Calculated properties

compound & space group & system & functional & remark & energy of formation [eV] \\
\hline
Ba₂CdH₆ & I4/mmm & neutral Cd_Ba, 36-atom supercell, referenced to the pure elements & PBEsol & - & 2.73 \\
IrRh8 & I4/mmm & neutral O interstitial, 27-atom cell, Ir-rich & SevenNet-l3i5 (machine-learned potential) & - & 0.89 \\
SrCuGaN & P4/nmm & neutral Vac_Sr, 32-atom supercell, referenced to the pure elements & r²SCAN & - & 4.38 \\
IrCoNiAl₃ & Amm2 & neutral Vac_Co, 24-atom supercell, referenced to the pure elements & r2SCAN+rVV10 & doubtful: it includes the strain energy of another functional's geometry & 1.08 \\
Ga5Al2As6Sb & Cm & neutral Sb-on-As antisite (site 6 of 6), 42-atom cell, from the pure elements & HSE06 & - & 0.57 \\
Ga₈NAs₇ & R3 & neutral Vac_Ga (site 3 of 4), 32-atom supercell, referenced to the pure elements & PBEsol+D3 & - & 1.71 \\
Ge2Bi2STe4 & R3m & neutral Te vacancy (next to 3 Bi), 36-atom cell, from the pure elements & mBEEF & doubtful: it includes the strain energy of another functional's geometry & 1.16 \\
BeCd₃S₂Te₂ & R3m & neutral Hᵢ, 32-atom supercell, referenced to the pure elements & r2SCAN+D3(BJ) & doubtful: it includes the strain energy of another functional's geometry & 1.96 \\
InGa₂P₂Sb & Cm & neutral P_In, 36-atom supercell, referenced to the pure elements & r²SCAN & doubtful & 2.59 \\
HfZr₆In & P4/mmm & neutral Vac_Zr (next to 4 In and 8 Zr), 32-atom supercell, referenced to the pure elements & PBEsol & - & 1.85 \\
TaVMo₆ & P4/mmm & neutral vanadium antisite on the Mo site (site 1 of 3), 32-atom supercell, referenced to the pure elements & PBEsol & - & -0.11 \\
Hf₃GaC & Cmcm & neutral Hfᵢ, 30-atom supercell, referenced to the pure elements & SevenNet-l3i5 (machine-learned potential) & - & 4.24 \\
Ca2MnSbO6 & C2/m & neutral H interstitial, 40-atom cell, from the pure elements & PBEsol & not the ground state & 3.03 \\
Ag3In & C2/m & neutral N interstitial, 32-atom cell, In-rich & PET-OMat-S (machine-learned potential) & - & 2.38 \\
Nb₃Mn₈Ir & P3m1 & neutral Nb_Mn (site 1 of 4), 36-atom supercell, referenced to the pure elements & PBEsol & - & 1.39 \\
Cd2Zn4S3Se3 & Pm & neutral S vacancy (site 2 of 3), 24-atom cell, from the pure elements & SevenNet-l3i5 (machine-learned potential) & - & 3.13 \\
Sc2CuAl & P4/mmm & neutral Al vacancy, 32-atom cell, from the pure elements & r²SCAN & doubtful & 2.03 \\
NaSr2LaS4 & P2/m & neutral Na-on-La antisite, 32-atom cell, from the pure elements & r²SCAN & - & 6.58 \\
Pd₃Bi₂S₂ & I2₁3 & neutral Vac_Pd, 28-atom supercell, referenced to the pure elements & r²SCAN & - & 1.13 \\
Hf₄SiN₂ & Cmcm & neutral Vac_Si, 42-atom supercell, referenced to the pure elements & SG4 & doubtful: it includes the strain energy of another functional's geometry & 2.47 \\
Zr2Rh3Si & R-3m & neutral Rh-on-Si antisite, 24-atom cell, from the pure elements & HSE06 & doubtful: it includes the strain energy of another functional's geometry & 1.75 \\
MnBiS2Br & C2/m & neutral S vacancy (4-fold site), 30-atom cell, from the pure elements & PBEsol & not the ground state & 2.10 \\
CaRuFeSi₂ & I-4m2 & neutral Vac_Ru, 25-atom supercell, referenced to the pure elements & r²SCAN & - & 1.22 \\
Y3Sc2In2N7 & R3m & neutral H interstitial, 42-atom cell, from the pure elements & PBEsol & - & 0.82 \\
IrPd3Ni4Si8 & Cm & neutral Pd vacancy (next to 2 Ni, 2 Pd and 6 Si), 32-atom cell, from the pure elements & PET-MAD-S 1.6 (machine-learned potential) & - & 2.12 \\
Cs2AgAs & Cmcm & neutral Cs interstitial, 32-atom cell, from the pure elements & WC & doubtful: it includes the strain energy of another functional's geometry & 1.57 \\
GaAlS2Se & Cm & neutral Ga-on-Al antisite, 30-atom cell, from the pure elements & HSE06 & doubtful: it includes the strain energy of another functional's geometry & 0.93 \\
Ga8P7As & R3 & neutral P vacancy (site 1 of 3), 32-atom cell, from the pure elements & PET-OMat-S+D3(BJ) (machine-learned potential) & - & 2.40 \\
Sn6GeSi5 & Pm & neutral Sn vacancy (site 2 of 6), 24-atom cell, from the pure elements & PBEsol & - & 1.29 \\
CaY₂AlO & P4/mmm & neutral Vac_Ca, 30-atom supercell, referenced to the pure elements & optPBE-vdW & doubtful: it includes the strain energy of another functional's geometry & 0.70 \\
ordered Cs₀.₇₅K₀.₂₅Cl & Cmmm & neutral Cs_K, 32-atom supercell, referenced to the pure elements & TM & doubtful: it includes the strain energy of another functional's geometry & -0.19 \\
In2Ga4As5Sb & Pm & neutral As vacancy (site 4 of 5), 48-atom cell, from the pure elements & LDA & doubtful: it includes the strain energy of another functional's geometry & 2.73 \\